DFT results

Sr$_2$Cr$_2$OTe$_2$F$_2$ (I4/mmm), at 12 GPa
functional: r2SCAN meta-GGA
N(E) within ~0.2 eV of E$_F$: 0.182 states/eV per atom
degree of spin polarisation around E$_F$: 97.30 %
maximum site-projected spin moment: 3.289 Bohr magnetons

Hf$_2$Mo (P4/mmm)
functional: SCAN
N(E) within ~0.2 eV of E$_F$: 1.348 states/eV per atom